Computed values

Q: What does PBEsol give for the magnesium sesquicarbide(010) surface (C2/m, No. 12) (7.0 Å thick film)?
A: The calculated smallest direct gap is 1.770 eV.

Q: What does PBEsol give for CsLiTeCl6 (P312, No. 149)?
A: The energy of formation is -1.3 eV per atom.